We ran GGA-PBE on Ag3FBr2 in P-3m1 and found that its E$_{form}$ is -0.56 eV per atom. When GaSb is calculated with RPBE, the average volume per atom is 31.6 Å^3/atom. When D019 SnMg$_3$ is calculated with GGA-PBEsol (remark: without LO-TO splitting), the top zone-centre optical mode is 251 cm⁻¹. When Ni$_3$Co$_3$Cu$_2$ in P-4m2 is calculated with SevenNet-l3i5 (machine-learned potential), the elastic modulus C$_{44}$ is 121.8 GPa. We ran SCAN on monoclinic WP$_2$ (ε_[010] = +0.8%, uniaxial) and found that its density of electronic states g(E) within roughly 0.2 eV on either side of the Fermi level is 0.243 states/eV per atom. We ran GGA-PBEsol on PbCd3S2Se2 in Cm (+1% biaxial strain in the (100) plane) (remark: doubtful) and found that its harmonic mean of the directional hole effective masses is 0.753 m_e. When MoNbN$_2$ in P-3m1 (ε$_{biax}$ = -2% in the (0001) plane) is calculated with GGA-PBEsol, the density of electronic states g(E) within roughly 0.2 eV on either side of the Fermi level is 0.374 states/eV per atom, the average v$_F$ is 6.315 10⁵ m/s, the E(ε) − E(0) is 19.46 meV/atom and the average in-plane normal stress (+ tensile, − compressive) is -15.51 GPa. When GaZn$_2$Li$_2$Sb in Pm is calculated with r²SCAN+rVV10, the theoretical band gap is 0.00 eV. We ran PBEsol+U on InCu$_2$ScO$_4$ in C2/m and found that its m$_e$* is 0.47 m_e. When TiHf$_3$O$_8$ in Amm2 is calculated with SevenNet-l3i5 (machine-learned potential), the E$_{form}$ is -3.33 eV per atom. We ran SevenNet-0 (machine-learned potential) on Zr$_2$CSe MAX phase in P6$_3$/mmc and found that its average volume per atom is 16.7 Å^3/atom. When Co$_2$NiSi$_2$ in P3m1 is calculated with MACE-MPA-0 (machine-learned potential), the elastic modulus C$_{44}$ is 53.91 GPa. When Ga$_2$InSb$_3$ in Cm (Cm atomic arrangement with 44% mixed pairs) is calculated with SevenNet-0 (machine-learned potential), the E$_{form}$ is -0.12 eV per atom. When Si$_5$GeN$_8$ in Pm ((100) in-plane biaxial strain of -2.4%, no out-of-plane cell relaxation) is calculated with SevenNet-l3i5 (machine-learned potential), the E(ε) − E(0) is 21.32 meV/atom and the average in-plane normal stress (+ tensile, − compressive) is -13.63 GPa. When SnHfSr$_2$O$_6$ in C2/m (pressurized to 3 GPa) is calculated with GGA-PBE, the theoretical band gap is 4.03 eV. We ran GGA-PBEsol on Sn$_2$PbC$_3$ in P3m1 and found that its average volume per atom is 16.6 Å^3/atom. We ran SevenNet-l3i5 (machine-learned potential) on Sn$_2$CdZnO$_6$ in Cm and found that its E$_{form}$ is -1.42 eV per atom. When GaLaLi$_2$ in Fm-3m is calculated with GGA-PBE, the E$_{form}$ is -0.28 eV per atom. We ran MACE-MPA-0 (machine-learned potential) on Zn$_5$MgO$_6$ in R3 (ε$_{biax}$ = +1% in the (0001) plane) and found that its average volume per atom is 12.5 Å^3/atom. We ran LDA on rutile TiO2 in P42/mnm and found that its crystal density is 4.374 g cm⁻³, its average nearest-neighbour interatomic distance is 1.932 Å, its cell length a is 4.555 Å, its c lattice constant is 2.923 Å and its mean bond length between the Ti site and its 6 nearest neighbours is 1.940 Å. In the lab, TiO2 (P42/mnm) shows a density of 4.26 g/cm³ (rutile, specific gravity) and a = 4.6, c = 2.94 Å (rutile type). We ran rev-vdW-DF2 on Ge$_3$Br$_2$I$_4$ in P-3m1 (ε$_{biax}$ = -2% in the (0001) plane) and found that its E(ε) − E(0) is 4.233 meV/atom and its average in-plane normal stress (+ tensile, − compressive) is -1.011 GPa. We ran GGA-PBE on Al$_3$CuIr in P3m1 and found that its density of electronic states g(E) within roughly 0.2 eV on either side of the Fermi level is 0.199 states/eV per atom. When CrMnB8 in C2/m (+1.2% uniaxial strain along [100]) is calculated with GGA-PBE, the cell length a is 7.263 Å, the lattice constant b is 2.893 Å, the c lattice constant is 7.145 Å, the crystal density is 4.323 g cm⁻³, the average nearest-neighbour interatomic distance is 1.796 Å and the shortest B–X distance (X in the first shell) is 1.723 Å. When MoHfCN in P3m1 is calculated with MACE-MPA-0 (machine-learned potential) (remark: doubtful: it relaxed to a cell whose proportions differ from the given one's by over 8%), the modulus of rigidity (Hill average) is 128.1 GPa, the E$_{Hill}$ is 327.7 GPa, the elastic modulus C$_{11}$ is 474.6 GPa, the elastic modulus C$_{12}$ is 182.6 GPa, the elastic modulus C$_{13}$ is 139.5 GPa and the elastic modulus C$_{33}$ is 375.9 GPa. We ran GGA-PBEsol on Ta$_3$SiC$_4$ in P-43m and found that its average volume per atom is 13.0 Å^3/atom. When In2PI in R3m is calculated with PBE+D3(BJ), the average volume per atom is 33.5 Å^3/atom. When rutile WO2 in P42/mnm is calculated with r²SCAN, the density of electronic states g(E) within roughly 0.2 eV on either side of the Fermi level is 0.270 states/eV per atom, the modulus of rigidity (Hill average) is 164.1 GPa, the E$_{Hill}$ is 419.9 GPa, the elastic modulus C$_{11}$ is 469.3 GPa, the elastic modulus C$_{12}$ is 350.2 GPa and the elastic modulus C$_{13}$ is 168.2 GPa. When WZnSr$_2$O$_6$ in P2$_1$/c (ε_[010] = +1.5%, uniaxial) is calculated with GGA-PBEsol, the distance from W to its farthest first-shell neighbor is 1.932 Å and the average transverse strain is -0.442 %. When HfVSi2 in R-3m is calculated with r²SCAN, the density of electronic states g(E) within roughly 0.2 eV on either side of the Fermi level is 0.777 states/eV per atom and the average v$_F$ is 2.835 10⁵ m/s. We ran r²SCAN on Ga$_3$As$_2$Sb in Pm and found that its E$_{form}$ is -0.35 eV per atom. When rutile NbO2 in P42/mnm is calculated with LDA, the electronic density of states at the Fermi level N(E$_F$) is 0.529 states/eV per atom. When CaCd2As2 in P-3m1 is calculated with GW (G₀W₀@PBE), the theoretical band gap is 0.61 eV.